DFT results

PET-OMAD-S (machine-learned potential) run on trigonal TiNb5Al2C4 (space group P3m1, #156) finished: bulk modulus = 174 GPa
SevenNet-0 (machine-learned potential) run on trigonal Ba2CoZnO2Se2 (space group P3m1, #156) (remark: not the ground state) finished: bulk modulus = 45 GPa